| crystal | symmetry | functional | elastic modulus C44 [GPa] | ν_VRH | isotropic aggregate V_P [km s⁻¹] | polycrystalline transverse sound velocity [km s⁻¹] | θ_D from elastic constants [K] |
|---|---|---|---|---|---|---|---|
| Li₄AgCl₅ | R3̄m | PET-OMAD-S (machine-learned potential) | 15.87 | 0.290 | 4.423 | 2.404 | 310.0 |